Computed values

monoclinic PmSmTb2N4 (P2/m) by DFT-r2SCAN => electron density of states mass 0.44 m_e, effective density of conduction states at 300 K 7.4e+18 per cm³, distance to the next conduction band 0.00 eV, hole mass 0.49 m_e, hole density of states mass 1.1 m_e, effective density of valence states at 300 K 2.8e+19 per cm³
monoclinic Tl3TmY2Te6 (C2/m) by r2SCAN+rVV10 => electron density of states mass 3.1 m_e, effective density of conduction states at 300 K 1.4e+20 per cm³, distance to the next conduction band 0.10 eV, hole mass 0.22 m_e, hole density of states mass 0.22 m_e, effective density of valence states at 300 K 2.6e+18 per cm³
tetragonal AgZn2InS4 (I-42m) by DFT-r2SCAN => electron density of states mass 0.18 m_e, effective density of conduction states at 300 K 1.9e+18 per cm³, distance to the next conduction band 1.98 eV, hole mass 0.85 m_e, hole density of states mass 1.9 m_e, effective density of valence states at 300 K 6.7e+19 per cm³
monoclinic K2Sr3Br8 (C2/m) by r2SCAN+rVV10 => electron density of states mass 0.40 m_e, effective density of conduction states at 300 K 6.4e+18 per cm³, distance to the next conduction band 0.68 eV, hole mass 8.6 m_e, hole density of states mass 13 m_e, effective density of valence states at 300 K 1.2e+21 per cm³
monoclinic OsO2F3 (Pc) by r2SCAN+rVV10 => electron density of states mass 17 m_e, effective density of conduction states at 300 K 1.7e+21 per cm³, distance to the next conduction band 0.00 eV, hole density of states mass 26 m_e, effective density of valence states at 300 K 3.4e+21 per cm³, distance to the next valence band 0.00 eV
monoclinic Li2SmHoTe4 (P2/m) by r2SCAN+rVV10 => electron density of states mass 0.87 m_e, effective density of conduction states at 300 K 2e+19 per cm³, distance to the next conduction band 0.02 eV, hole mass 0.55 m_e, hole density of states mass 1.4 m_e, effective density of valence states at 300 K 4e+19 per cm³
cubic Li10B14O25Br2 (F23) by DFT-r2SCAN => electron density of states mass 1.7 m_e, effective density of conduction states at 300 K 5.3e+19 per cm³, distance to the next conduction band 0.94 eV, hole mass 30 m_e, hole density of states mass 21 m_e, effective density of valence states at 300 K 2.3e+21 per cm³
rock-salt barium telluride (Fm-3m) by r2SCAN+rVV10 => electron density of states mass 0.96 m_e, effective density of conduction states at 300 K 2.4e+19 per cm³, distance to the next conduction band 2.88 eV, hole mass 0.64 m_e, hole density of states mass 1.6 m_e, effective density of valence states at 300 K 5.1e+19 per cm³